Computed values

With vdW-DF-cx, we obtain for the (11-20) surface of Be3ZnS2Te2 [R3m] (3.8 Å film) a valence band maximum below the vacuum level of 6.09 eV.
Calculations on Ta_Hf (site 2 of 2) in Hf3ZrO8 (hafnium zirconium oxide) [#25] (1 in 6) with r²SCAN yield a total spin moment per cell of 1 μB and a maximum atom-resolved spin moment of 0.718 μB.
With optB88-vdW, we obtain for NbMoTe4 [P-6m2] a density of states N(E) averaged over approximately E_F ± 0.4 eV of 0.476 states/eV per atom.
Calculations on Pb_Al in AlAs2Ga3P2 [#1] (1 in 4) with MACE-MPA-0+D3(BJ) (machine-learned potential) yield a substitutional energy of 2.08 eV.